Computed values

Compound  Symmetry  System  Theory  Result
Ag6InSn  P-6m2  -  PBEsol  calculated band gap 0.00 eV
WCrB4  P6/mmm, #191  -  MS-PBEl  density of states within about 0.4 eV of the Fermi level 0.371 states/eV per atom; spin polarisation near the Fermi level 7.86 %; largest spin moment on one atom 2.209 μB
Ni2Ir3  I4/mmm, #139  -  r²SCAN  density 17.93 g/cm³; mean distance to the nearest neighbour 2.583 Å; lattice constant a 2.686 Å; lattice constant c 17.82 Å; mean distance from the Ni site to its 12 nearest neighbours 2.619 Å
PbSr5Te6  P-31m, #162  -  PET-MAD-S 1.6 (machine-learned potential)  formation energy -1.75 eV per atom
Co8Fe  I4/mmm, #139  -0.8% uniaxial strain parallel to [100]  r²SCAN  density of states within about 0.2 eV of the Fermi level 0.686 states/eV per atom; spin polarisation near the Fermi level -64.23 %; largest spin moment on one atom 2.808 μB
SrCsP  P4/nmm, #129  -  MACE-MPA-0 (machine-learned potential)  volume 38.2 Å³ per atom
IrBaK2O5  Immm, #71  -  r²SCAN  volume 15.9 Å³ per atom
Ga4SbBi3  P-43m, #215  -  r²SCAN  volume 31.2 Å³ per atom